Calculated properties

1. bare TiN(100) surface, reaction [C4H4N]* + Mo(CO)6 → [C4H4N]Mo(CO)5* + CO at a full inhibitor layer of pyrrole (bound by pyrrole → C4H4N* + ½ H2; 3.9 per nm²), 1.78 nm² cell: r2SCAN+rVV10 (remark: an unconfirmed saddle) Bader net atomic charge of the reacting N at the saddle point -1.27 e, Bader net atomic charge of the reacting Mo at the saddle point 1.47 e, Bader net atomic charge of the reacting C at the saddle point 1.14 e
2. amorphous SiO2 surface with an OH density of 4.1 nm⁻², reaction O-H* + Ni(dmap)2 → O-Ni(dmap)* + Hdmap (Ni(dmap)2 = bis(1-dimethylamino-2-propoxo)nickel), 1.45 nm² cell, gas at 10 Pa: transition-state theory on optB88-vdW//r2SCAN+rVV10 (remark: r2SCAN+rVV10 missed its lab check on sticking probabilities; a spin crossing wasn't calculated; a structure isn't fully relaxed; an unconfirmed saddle; its electronic state is in doubt; one patch of a glass that a learned potential made; the path was followed in a higher electronic state; the slab has a lower form; with estimated vibrations) Arrhenius activation energy of the surface reaction starting from the adsorbed state at 250 °C 0.57 eV, log10(k/s⁻¹) from the adsorbed state at 250 °C 4.4, log10 of the reverse rate constant in s⁻¹ at 250 °C 11.4, log10 of the reaction probability per surface collision at 250 °C 0.0
3. Cl-covered m-HfO2(-111) (terminal: 2.3 nm⁻², bridging: 6.9 nm⁻²), aniline adsorbed, 1.31 nm² cell: transition-state theory on ωB97M-V//r2SCAN+rVV10 (remark: not checked against measurements; includes the strain of a crowded layer) activation energy of non-dissociative desorption at 250 °C (Arrhenius) 0.61 eV, log10 of the molecular desorption rate constant in s⁻¹ at 150 °C 9.8, log10 of the molecular desorption rate constant in s⁻¹ at 250 °C 11.2, log10 of the molecular desorption rate constant in s⁻¹ at 350 °C 12.1, log10 of the molecular desorption rate constant in s⁻¹ at 450 °C 12.8
4. W(110) (clean surface), reaction MoOF4 → MoOF3* + F* at a full inhibitor layer of butanethiol (bound by BuSH → C4H9S* + ½ H2; 6.1 per nm²), 1.48 nm² cell: rev-vdW-DF2//r2SCAN+rVV10 (remark: not checked against measurements; the top may be a constrained point on the way into the layer) TS energy relative to separated reactants 1.00 eV, ΔETS, inhibited minus uninhibited surface, each at its best site 4.49 eV